Simulation summary

r2SCAN predicts that the W₂MoGe₂Si₄ (100) surface in Fmm2, #42 (d_slab = 4.6 Å) has a mean distance to the nearest neighbour of 2.545 Å, a distance between the film's outermost nuclei of 3.207 Å and a shortest distance between two atoms of 2.444 Å.
GLLB-SC gives W₂Mo₂SeSTe₆ in Pm, #6 a hole mass (harmonic mean over directions) of 2.904 m_e.
MACE-MPA-0 (machine-learned potential) gives YRe₂GeC in Cmcm, #63 an elastic Debye temperature of 267.5 K.
PBE gives the MnP-type palladium monosilicide (010) surface (d_slab = 3.5 Å) a density of states within about 0.2 eV of the Fermi level of 0.525 states/eV per atom.